ZnIrBr6 in R-3
functional: vdW-DF-C09
remark: doubtful: it includes the strain energy of another functional's geometry
energy of formation: -0.75 eV/atom

AlBSb2 in R3m, biaxially strained by +1.5% in the (10-10) plane
functional: DFT-PBEsol
volume: 23.9 Å³/atom

ScRhIn5 in P4/mmm
functional: PBEsol+DMFT
largest lasting moment of a d shell in the paramagnet: 0.000 μB
largest instantaneous moment of a d shell: 1.114 μB
mass enhancement of the quasiparticles: 1.019

Al4AsSb3 in I-42m
functional: vdW-DF-C09
hole mass (harmonic mean over directions): 0.190 m_e
shear modulus (Hill average): 30.86 GPa
Young's modulus (Hill average): 78.55 GPa
elastic constant C11: 85.66 GPa
elastic constant C12: 43.55 GPa

CuO2F in C2221, constrained to the AuO2F lattice
functional: PBEsol+D3
calculated band gap: 0.42 eV

Ta2WCo5 in Pmmm
functional: SevenNet-0 (machine-learned potential)
bulk modulus: 221 GPa

Ti2Cu3 in P4/nmm, +3.6% biaxial strain in the (001) plane, other dimensions held
functional: EAM (force field)
remark: doubtful: it relaxed to a cell whose proportions differ from the given one's by over 8%
energy relative to the unstrained cell: 22.93 meV/atom
mean in-plane stress, positive in tension: 6.552 GPa

1T-tantalum disulfide
functional: MN15-L
density of states within about 0.4 eV of the Fermi level: 0.450 states/eV per atom